InGaZnO4 (amorphous, quench rate = 270 K/ps), O atom (bonded to 2 In and 2 Zn; 3.98 Å from the defect) at interstitial H (charge +1; as a hydroxyl; nearest metals Ga at 2.4 Å, Zn at 2.5 Å, Zn at 2.6 Å, In at 2.9 Å and Zn at 2.9 Å) by DFT (r2SCAN) (remark: not checked against measurements; a learned potential made the glass; includes a lasting rearrangement of the glass; without the cell's charged background, about 0.2 eV higher per unit of positive charge; with the core hole its sign may differ) -> O 1s XPS binding energy shift (initial-state approximation) referenced to the mean of all O sites in the defect-free film 0.17 eV, initial-state O 1s core-level binding energy shift relative to the same atom in the defect-free structure 0.13 eV